With r2SCAN meta-GGA, we obtain for a Ga atom (bonded to 5 O; 2.59 Å from the defect) at an O vacancy holding two H (charge +2; as one H on metal and a hydroxyl; the missing O was bonded to 3 Ga and 1 Zn; nearest metals Ga at 1.8 Å, Ga at 2.0 Å, Ga at 2.4 Å, Zn at 2.7 Å and Ga at 3.5 Å) in amorphous phase of In-Ga-Zn-O with 1:4:1 cation stoichiometry (remark: not checked against measurements; a learned potential made the glass; without the cell's charged background, about 0.2 eV higher per unit of positive charge; with the core hole its sign may differ) an initial-state Ga 1s binding-energy shift (relative to its element's mean in the defect-free film) of 0.23 eV and an initial-state Ga 1s binding-energy shift (relative to the same atom without the defect) of 0.40 eV.